Calculated properties

DFT-r2SCAN run on S diffusion along the coincidence interface of Ir(111) with Al-terminated α-Al2O3(0001), matched at 3:1 surface cells, rotated by 30°, Al2O3 strained by -1.1% and -1.1% (remark: this method missed its lab check; an idealized interface; the cell's two interfaces act on each other across the thin layer) finished: substitutional S energy relative to the most stable S site there = 0.00 eV, E(S_Ir + V_Ir pair) − E(most stable S state there) = 0.13 eV, energy of the S interstitial/interstitialcy relative to the lowest-energy S configuration there = 1.34 eV